Computed values

When V3GaO9 (space group C2/c) is calculated with r2SCAN+U, the density is 3.12 g/cm³ and the energy above competing phases is 7 meV/atom.
We ran r2SCAN+rVV10 on MnHg2Cs3Cl9(10-10) (space group P-3m1) and found that its semilocal ionisation energy is 5.64 eV and its semilocal electron affinity is 5.49 eV.
We ran DFT (r2SCAN) on Nb2Sn3ZnO9 (space group Cm) and found that its volume is 14.4 Å³/atom.
When VMgO3(111) (space group Cmcm) is calculated with DFT (r2SCAN) (remark: on (111), next to O and V), the barrier to splitting adsorbed H2 in r2SCAN is 0.52 eV, the barrier to splitting gaseous H2 in r2SCAN is 0.407 eV, the energy of H2's fragments side by side in r2SCAN is -0.10 eV and the transition-state energy for splitting H2 in r2SCAN is 0.41 eV.
When InMgHo(21-31) (space group P-62m) is calculated with DFT (r2SCAN), the surface energy is 1.18 J/m2.
We ran derived from HSE06, and from the study of self-trapping (r2SCAN+rVV10, with the carrier's self-interaction removed), with any spin-orbit correction on BaMgSe2O6 (space group P2_1/c) and found that its calculated band gap, with any spin-orbit shift, less the depth of the self-trapped hole's level is 3.63 eV.
We ran DFT (r2SCAN) on Y6Ni2Pt (space group Immm) and found that its bulk modulus is 67 GPa.
We ran DFT (r2SCAN) on Cu3Ti(121) (space group Pmmn) and found that its surface energy is 1.96 J/m2.
We ran DFT (r2SCAN) on VZr5Sb2 (space group I4/mcm) and found that its shear modulus is 52 GPa and its Young's modulus is 135 GPa.
We ran r2SCAN+rVV10 on Ag4TeSe2(011) (space group P1) and found that its surface energy is 0.54 J/m2.
Experiment gives TaCu3Se4 (P-43m) a band gap of 2.35 eV (sulvanite). When sulvanite-type TaCu3Se4 is calculated with r2SCANh, the calculated least direct gap is 2.93 eV, the calculated band gap with spin-orbit coupling is 2.38 eV, the density is 6.23 g/cm³ and the energy above competing phases is -112 meV/atom.
When UNiCuSi2 (space group I-4m2) is calculated with DFT (r2SCAN), the density is 9.02 g/cm³, the energy above competing phases is 20 meV/atom, the cohesive energy is 5.22 eV/atom and the states at Fermi level is 0.77 per eV per atom.